Computed values

| Crystal | Space group | Case | Functional | Remark | Result |
|---|---|---|---|---|---|
| orthorhombic Cs<sub>3</sub>AgO<sub>2</sub> | Pnnm | - | r2SCAN+rVV10 | - | electron effective mass for density of states calculations 1.7 m_e; N<sub>c</sub> at 300 K 5.7e+19 cm^-3; ΔE to next CB 0.00 eV; hole effective mass 2.6 m_e; valence-band density-of-states effective mass 3.6 m_e; effective density of states in the valence band at 300 K 1.7e+20 cm^-3 |
| orthorhombic Y<sub>5</sub>Ni<sub>2</sub>Se<sub>2</sub> | Cmce | - | r2SCAN | - | mean Bader charge on yttrium atoms 1.51 e; mean Bader charge on nickel atoms -2.20 e; mean Bader charge on selenium atoms -1.57 e |
| monoclinic NbPd<sub>4</sub>Au | C2/m | - | r2SCAN | - | single-crystal elastic constant C46 -28.8 GPa |
| tetragonal FeMoO4F | P4/nmm | - | r2SCAN+U | - | mean Bader charge on iron atoms 2.09 e; mean Bader charge on molybdenum atoms 2.83 e; mean Bader charge on oxygen atoms -1.04 e; mean Bader charge on fluorine atoms -0.77 e |
| β-LiRhO<sub>2</sub> | - | - | r2SCAN | - | Pugh's ratio B/G 2.60; longitudinal elastic wave velocity (v<sub>l</sub>) 5.71 km/s; shear-wave speed c<sub>s</sub> 2.88 km/s; mean sound velocity v<sub>m</sub> 3.23 km/s; T<sub>D</sub> 453 K; minimum phonon thermal conductivity 1.4 W/m·K |
| TiNb3Ga2 | Cmmm | - | r2SCAN | - | colour parameter L* 79; CIE 1976 a* coordinate 0.00; CIELAB yellow-blue coordinate b* 2; chroma in the CIE L*a*b* colour space 3 |
| hexagonal V<sub>4</sub>AuGeC<sub>2</sub> | P-6m2 | - | r2SCAN | - | plasma frequency ω<sub>p</sub> 3.44 eV; root-mean-square Fermi velocity 2.89 ×10⁵ m/s; figure of merit ρ<sub>0λ</sub> 13.1 ×10⁻¹⁶ Ω m²; lowest Drude plasma frequency 2.85 eV; maximum Drude plasma frequency 3.70 eV; ρ<sub>0λ</sub> along the best axis 11.4 ×10⁻¹⁶ Ω m² |
| orthorhombic ordered Ta0.5Nb0.5CuAl | Amm2, orthorhombic | - | r2SCAN | - | number of 3p electrons per aluminum atom in filled states 2.5; occupied Al 3p band center relative to the Fermi level -3.51 eV |
| Rh5Ir2Pt | I4/mmm | - | r2SCAN | - | plasma frequency ω<sub>p</sub> 7.79 eV; root-mean-square Fermi velocity 5.46 ×10⁵ m/s; figure of merit ρ<sub>0λ</sub> 4.74 ×10⁻¹⁶ Ω m²; lowest Drude plasma frequency 7.18 eV; maximum Drude plasma frequency 8.08 eV; ρ<sub>0λ</sub> along the best axis 4.42 ×10⁻¹⁶ Ω m² |
| Y3IrPt2Sn3 | P-62m | - | r2SCAN | - | colour parameter L* 74; CIE 1976 a* coordinate 1; CIELAB yellow-blue coordinate b* 3; chroma in the CIE L*a*b* colour space 3 |
| tetragonal ordered RbI<sub>0.5</sub>Br<sub>1.5</sub> | P4<sub>2</sub>/nmc | - | r2SCAN+rVV10 | - | theoretical minimum direct band gap with spin-orbit coupling 1.67 eV |
| KWO2F3 | Imma | - | r2SCAN | - | splitting of the top two valence bands 0.13 eV |
| monoclinic SrAg<sub>2</sub>GeSe<sub>2</sub>S<sub>2</sub> | C2 | - | r2SCAN shifted to the HSE06 gap | - | static index of refraction (electronic only) 2.54; ε<sub>inf</sub> 6.43; 589 nm refractive index 2.75; birefringence Δn at long wavelengths 0.203; Δn at 589 nm 0.288; absorption threshold for vertical transitions at α = 1 μm⁻¹ 2.44 eV |
| tetragonal MgZr<sub>2</sub>Pd<sub>3</sub> | P4/mmm | - | r2SCAN | - | wavelength of the dip in reflectivity 420 nm; reflectivity at the dip wavelength 30 % |
| monoclinic ErAgW<sub>2</sub>O<sub>8</sub> | C2/m | - | HSE06 | 4f levels left out | theoretical E<sub>g</sub> 4.5 eV |
| triclinic Na<sub>4</sub>GeO<sub>4</sub> | P-1 | - | r2SCAN shifted to the HSE06 gap | - | static index of refraction (electronic only) 1.59; ε<sub>inf</sub> 2.52; 589 nm refractive index 1.61; birefringence Δn at long wavelengths 0.008; Δn at 589 nm 0.008; Abbe coefficient 37 |
| monoclinic Ba<sub>2</sub>GaGeAs | P2<sub>1</sub>/m | - | r2SCAN+rVV10 | - | Re(ε) at 633 nm 8.7; optical dielectric constant (imaginary part, 633 nm) 10 |
| orthorhombic FeSbTe | Pmn2<sub>1</sub> | - | r2SCAN | - | magnetization M 0.0 μB/atom |
| PbCe2Br8 | C2/m | - | r2SCAN+rVV10 | - | number of 4p electrons per bromine atom in filled states 5.3; occupied Br 4p band center relative to the valence band maximum -2.89 eV |
| B2 ScPt | Pm-3m | - | r2SCAN | - | Re(ε) at 633 nm -7.3; optical dielectric constant (imaginary part, 633 nm) 7.5 |
| monoclinic PS<sub>3</sub>F | Pc | - | HSE06 | - | theoretical minimum direct energy gap 3.23 eV; theoretical electronic band gap E<sub>g</sub> with SOC included 3.14 eV |
| monoclinic Ni<sub>7</sub>Si<sub>3</sub> | C2/m | - | r2SCAN | - | density of states at the Fermi level 0.52 per eV per atom |
| monoclinic NaAlUO<sub>5</sub> | C2/c | - | HSE06 | - | theoretical E<sub>g</sub> 3.9 eV |
| YScMgZn | P4mm | - | r2SCAN | - | formation energy from the elements -0.2 eV atom⁻¹ |
| CsRhIrSb2 | I-4m2 | 121Sb Mössbauer spectrum | r2SCAN+rVV10 | - | isomeric shift of Sb referred to InSb 0.63 mm/s; e²qQ for Sb 4.25 mm/s; Sb-site V<sub>zz</sub> -9.70 ×10²¹ V/m²; quadrupole asymmetry parameter for antimony 0.10 |
| Na2AgMgBr5 | Cmc21 | - | r2SCAN+rVV10 | - | CBM effective mass 0.33 m_e |
| monoclinic Rb<sub>3</sub>KSb<sub>2</sub>O<sub>5</sub> | Cm | - | r2SCAN | - | shortest Sb–O distance 1.91 Å; shortest K–O distance 2.63 Å; shortest Rb–O distance 2.83 Å |
| rhombohedral BiMgNi<sub>2</sub>O<sub>6</sub> | R3 | - | r2SCAN+U | - | N(E<sub>F</sub>) with SOC 0.20 per eV per atom |
| orthorhombic RbAuO<sub>2</sub> | Cmcm | - | r2SCAN shifted to the HSE06 gap | - | absorption threshold for vertical transitions at α = 1 μm⁻¹ 4.37 eV; theoretical offset of the absorption onset above the band gap 1.09 eV; absorption threshold for vertical transitions at α = 10 μm⁻¹ 4.63 eV; optical absorption coefficient for vertical transitions at a wavelength of 589 nm 0.00 per μm; η<sub>max</sub> of an ideal 0.5 μm thick solar cell (direct transitions only) 0.1 % |
| rhombohedral Tl4Sc3US8 | R-3m | - | r2SCAN | - | magnetization M 0.0 μB/atom |
| orthorhombic PdAl<sub>2</sub> | Pnma | - | r2SCAN | - | interband part of Im ε(ω) at a photon energy of 0.5 eV 45; interband part of Im ε(ω) at a photon energy of 0.75 eV 33; interband part of Im ε(ω) at a photon energy of 1 eV 28; interband part of Im ε(ω) at a photon energy of 1.25 eV 27; interband part of Im ε(ω) at a photon energy of 1.5 eV 28; interband part of Im ε(ω) at a photon energy of 2 eV 27 |
| triclinic C<sub>16</sub>H<sub>20</sub>MnN<sub>10</sub>O<sub>4</sub>S<sub>2</sub> | P-1 | - | r2SCAN+rVV10 | - | electron effective mass for density of states calculations 4.6 m_e; N<sub>c</sub> at 300 K 2.5e+20 cm^-3; ΔE to next CB (same spin) 0.16 eV; exchange splitting between the conduction band minima of the two spin channels 0.02 eV; valence-band density-of-states effective mass 13 m_e; effective density of states in the valence band at 300 K 1.2e+21 cm^-3 |